Simulation summary

DFT-PBEsol run on Cu (Fm-3m), adsorbed atomic Se on the (111) surface, unreconstructed, with the A step (close-packed, with a square microfacet), on the vicinal (557) surface with terraces 12.4 Å wide, one Se per 7.6 Å of step, with Se in the terrace's middle, in an fcc hollow, bonded to 3 Cu of the terrace finished: height above the unrelaxed terrace = 1.76 Å, shortest Se-Cu distance = 2.33 Å